Crystal, System, Functional, Remark, Anharmonic wavenumber ν̃_anh (Morse approximation) [cm-1]
α-cristobalite SiO₂(101) surface with 4.9 single silanol groups per nm², "band of the O-H stretch of hydrogen-bonded OH bonded to Si (the higher in wavenumber of 2 such; one mode per cell) at the reacting site after the step O-H* + SiPh(OMe)3 → O-SiPh(OMe)2* + MeOH, 1.6 nm² supercell", r2SCAN+rVV10, such values missed their lab check in r2SCAN+rVV10; the product may have lower forms; rough for a hydrogen-bonded group, 3331
(0001) surface of β-Si₃N₄ bearing 6.0 NH₂ and 6.0 NH per square nanometer, "band of the N-H stretch of weakly hydrogen-bonded NH bonded to two Si (one mode per cell) at the reacting site before the step N-H* + SiH3(NiPr2) → N-SiH3* + HNiPr2, 1.5 nm² supercell", r2SCAN+rVV10, such values missed their lab check in r2SCAN+rVV10; rough for a hydrogen-bonded group, 3221